Calculated properties

r²SCAN+rVV10 gives CsTi3Bi4 (space group R-3m) an average surface energy γ_avg of the Wulff particle of 0.35 J/m², a relative area of the most exposed facet family in the Wulff construction of 70 %, a flatness of the minimum-surface-energy crystal shape of 4.34, an elongation of the Wulff polyhedron of 1, a particle sphericity from the Wulff construction of 0.65 and a formation energy of a 5-nanometer particle of -0.277 eV/atom. r2SCAN predicts that Pd3Cu (space group Cmmm) has a calculated density of 11.21 g/cm3, a ΔE vs. competing phases of 9 meV per atom, an atomization energy per atom of 4.09 eV/atom and a density of states at the Fermi level of 1.15 per eV per atom.